* OSG network (SiCOH) of composition Si27C18O45H54 with 1.5 silicon atoms per CH3 group, one triplet O2 molecule, at one cell's lowest site, centred 2.82 Å from the nearest atom of the undisturbed glass, closest contact O to H 2.61 Å, at rest: r²SCAN+rVV10 (remark: the glass is a bond-switching model; the search can miss sites where the gas takes an electron or reacts) molecular Bader charge -0.02 e, spin population on the molecule normalised to that of the free molecule 0.99, bond length r of the molecule 1.225 Å, maximum atomic displacement of the glass 0.15 Å, glass strain energy 0.00 eV
* gas-phase reaction NiI2 + H2 → NiHI + HI: transition-state theory on r²SCAN-D4//PBE0-D3(BJ) (remark: not checked against measurements; the saddle lies below the separated products; oxidative addition wasn't searched) decadic logarithm of the rate per molecule (s⁻¹) at T = 200 °C with 100 Pa of the co-reactant -9.7, decadic logarithm of the rate per molecule (s⁻¹) at T = 300 °C with 100 Pa of the co-reactant -6.4, decadic logarithm of the rate per molecule (s⁻¹) at T = 400 °C with 100 Pa of the co-reactant -4.1
* BCl3 adsorbed at the bare (10-10) facet of AlN, coverage 1.08 per nm², intact: r²SCAN+rVV10 (remark: at best metastable, as a reacted form is lower in r2SCAN+rVV10) shortest Cl_ads–Al_surf bond distance 2.67 Å, largest-magnitude change in B-Cl bond length on adsorption (signed) 0.028 Å
* N_O defect in a-In-Ga-O (In/Ga = 1/2), at an O site originally bonded to Ga at 1.79 Å, Ga at 1.83 Å, Fermi level at the conduction band minimum, against ½N2 and ½O2: DD-PBE0 (remark: a learned potential made the glass; not checked against measurements, and a related check on crystals missed; a single hole may be bound too weakly; one site in one model) formation energy at charge 0 4.61 eV
* Σ3 [1-10] (774)_1/(558)_2 asymmetric tilt boundary in a bcc Ta bicrystal: r2SCAN meta-GGA (remark: not checked against measurements) ideal work of cleavage of the bulk crystal on the GB planes 5.84 J/m²
* the reactant complex of the gas-phase ligand exchange Pt(CH2CHCH2)2 + AlCl3 → Pt(CH2CHCH2)Cl + Al(CH2CHCH2)Cl2, singlet: ωB97M-V//ωB97X-D3(BJ) (remark: not checked against measurements) enthalpy change from the free reactants at 298 K -95.6 kJ mol⁻¹
* O vacancy near the interface of monoclinic HfO2(001) on amorphous SiO2, 0.6 Å into the amorphous SiO2 from interface 1, at a site bonded to 1 Hf + 1 Si: r2SCAN meta-GGA (remark: one site in one model; shallow levels aren't counted) stable charge q for E_F at the VBM of monoclinic HfO2 2 e, stable q for E_F = CBM of monoclinic HfO2 0.00 e
* a-InGaZnO4 at a low density of 5.53 g/cm³, O atom (neighbours Ga at 1.82 Å (which has 4 O), Zn at 1.86 Å (4 O), Zn at 1.99 Å (3 O); 2.78 Å from the defect) at interstitial H (charge -1; as H on metal; nearest metals Zn at 1.7 Å, Zn at 1.7 Å, Ga at 3.3 Å, Zn at 3.5 Å and In at 3.7 Å): r2SCAN meta-GGA (remark: not checked against measurements; a learned potential made the glass; usually not the lowest form at this charge; without the cell's charged background, about 0.2 eV higher per unit of positive charge; with the core hole its sign may differ) initial-state contribution to the O 1s binding energy shift from the average over O atoms in the defect-free film -0.26 eV, change in the atom's initial-state O 1s binding energy on introducing the defect -0.61 eV